{"formula": "AlGa3PSb3", "sg": "Amm2, No. 38", "case": "Si(Sb) center (next to 4 Ga), 1 in 12", "xc": "GGA-PBEsol", "ΔE_sub [eV]": 0.54}
{"formula": "B2IrLaRu", "sg": "I-4m2, No. 119", "case": "Mn(Ru) center, 20% Mn", "xc": "r²SCAN", "electronic DOS in a window of about ±0.4 eV centered on the Fermi energy [states/eV per atom]": 0.437}
{"formula": "I4MgV", "sg": "R-3m, No. 166", "case": "Li(Mg) center, 1 in 4", "xc": "DD-r2SCANH", "remark": "doubtful: the moment doesn't fit the electron count, so bands are partly filled on this k-mesh", "calculated largest energy gap near the Fermi level [eV]": 4.340, "calculated HOMO-LUMO energy gap ΔEHL [eV]": 0.000, "total spin moment per cell [μ_B]": 11.99, "largest on-site spin moment [μ_B]": 2.707}
{"formula": "Cd2MgSe3", "sg": "Imm2, No. 44", "case": "(010) face, 12.8 Å film", "xc": "HSE06", "E_surf [J m⁻²]": 0.32}
{"formula": "AlCu7Y2", "sg": "P-4m2, No. 115", "case": "Fe(Cu) center (site 2 of 5), 1 in 28", "xc": "r²SCAN", "electronic DOS in a window of about ±0.4 eV centered on the Fermi energy [states/eV per atom]": 0.521, "spin polarization ratio near the Fermi energy [%]": -6.08, "largest on-site spin moment [μ_B]": 2.979}
{"formula": "HfMgPt14", "sg": "P4/mmm, No. 123", "case": "neutral Hf(Pt) center (site 1 of 5), 32-atom cell, from the pure elements", "xc": "MACE-MPA-0 (machine-learned potential)", "ΔEf [eV]": -4.17}
{"formula": "CoMn2O6", "sg": "P-31m, No. 162", "xc": "r2SCAN+D3(BJ)", "unit cell dimension a [Å]": 4.900, "density ρ [g cm⁻³]": 4.707, "mean distance to the closest neighbouring atom [Å]": 1.880, "average layer spacing d_avg [Å]": 4.492}
{"formula": "Si", "sg": "Ia-3", "case": "Cr substituting for Si, 1 in 64", "xc": "GGA-PBEsol", "remark": "doubtful: the moment doesn't fit the electron count, so bands are partly filled on this k-mesh", "total spin moment per cell [μ_B]": 2.25, "largest on-site spin moment [μ_B]": 2.097}
{"formula": "Lu2Pt", "sg": "Pnma", "case": "(010) surface, 4.6 Å film", "xc": "HSEsol", "remark": "doubtful: it includes the strain energy of another functional's geometry", "E_surf [J m⁻²]": 0.91}
{"formula": "Pb3S2Te", "sg": "C2/c", "case": "(010) surface, 19.5 Å film", "xc": "LDA", "electron affinity [eV]": 4.60}
{"formula": "AuLa2Rh3", "sg": "R-3m, No. 166", "case": "neutral V(Au) center, 24-atom cell", "xc": "HISS", "electronic DOS in a window of about ±0.4 eV centered on the Fermi energy [states/eV per atom]": 0.505}
{"formula": "chalcopyrite cadmium tin arsenide", "case": "Te(As) center, 1 in 20", "xc": "r²SCAN", "remark": "doubtful", "ΔE_sub [eV]": 0.18}
{"formula": "HfZr2S3Se3", "case": "As substituting for S in a sheet, 1 in 12", "xc": "HSE06", "remark": "doubtful", "vacuum work function [eV]": 6.15}
{"formula": "BiZr", "sg": "P213, No. 198", "case": "(001) face, 5.8 Å film", "xc": "LDA", "vacuum work function [eV]": 4.70}
{"formula": "CuGe2LaNi", "sg": "P4/nmm, No. 129", "xc": "LDA", "remark": "doubtful: it includes the strain energy of another functional's geometry", "formation enthalpy [eV atom⁻¹]": -0.68}
{"formula": "L12 CrPt3", "sg": "Pm-3m, No. 221", "case": "Al(Cr) center, 1 in 8", "xc": "BEEF-vdW", "remark": "doubtful: it includes the strain energy of another functional's geometry", "ΔE_sub [eV]": -1.59}
{"formula": "rutile titania", "measured": "band gap = 3.02 eV (rutile, direct)", "xc": "TASK", "calculated largest energy gap near the Fermi level [eV]": 2.608, "calculated HOMO-LUMO energy gap ΔEHL [eV]": 2.608}
{"formula": "nickel monoboride", "sg": "Pnma, No. 62", "case": "(110) face, 7.8 Å film", "xc": "r²SCAN", "E_surf [J m⁻²]": 2.11}
{"formula": "hexagonal vanadium diboride", "xc": "MS-B86bl", "electronic DOS in a window of about ±0.4 eV centered on the Fermi energy [states/eV per atom]": 0.378}
{"formula": "BaCd", "case": "(110)-oriented film, about 9 Å thick, with Ca for the outermost Ba", "xc": "HSE06", "electronic DOS in a window of about ±0.2 eV centered on the Fermi energy [states/eV per atom]": 0.616}
{"formula": "Ag3GaIn2Se6", "sg": "C2/m, No. 12", "xc": "GGA-PBEsol", "formation enthalpy [eV atom⁻¹]": -0.31}
{"formula": "pašavaite (Pb2Pd3Te2)", "case": "Pt(Pd) center (9-fold site), 1 in 12", "xc": "AM05", "electronic DOS in a window of about ±0.4 eV centered on the Fermi energy [states/eV per atom]": 0.330}
{"formula": "SiY2Zn5", "sg": "P21/m, No. 11", "case": "Cu(Zn) center (3-fold site), 1 in 20", "xc": "LDA", "electronic DOS in a window of about ±0.4 eV centered on the Fermi energy [states/eV per atom]": 0.394}
{"formula": "CuMoNi2", "sg": "P4/mmm, No. 123", "case": "(110) face, 7.3 Å film", "xc": "mBEEF", "calculated VBM–CBM gap [eV]": 0.00}